{"formula": "Mg2LaZn4", "sg": "I4/mmm", "case": "neutral Mg vacancy, 28-atom cell, from the pure elements", "xc": "r2SCAN meta-GGA", "formation energy [eV]": 0.64}
{"formula": "In3N8Sc4Y", "sg": "No. 6", "case": "neutral Vac_Sc (site 3 of 4), 32-atom cell, chemical potentials of the pure elements", "xc": "DFT (PBEsol)", "remark": "doubtful", "formation energy [eV]": 9.27}
{"formula": "Cu3Ga4GeLa2", "sg": "No. 115", "case": "neutral Vac_Cu (4-fold site), 40-atom cell, chemical potentials of the pure elements", "xc": "DFT (PBEsol)", "formation energy [eV]": 0.73}
{"formula": "GaPt6Y", "sg": "No. 123", "case": "neutral Vac_Pt (next to 2 Ga, 8 Pt and 2 Y), 32-atom cell, chemical potentials of the pure elements", "xc": "DFT (PBEsol)", "formation energy [eV]": 1.46}